Calculated properties

* glassy Ga<sub>2</sub>O<sub>3</sub>, O atom (bonded to 3 Ga at 1.84 to 1.93 Å) (the lower in coupling of 2 such), defect-free quenched configuration #7: r²SCAN with semicore states (remark: such values missed their lab check; a learned potential made the glass) quadrupole coupling C_Q of ¹⁷O 5.37 MHz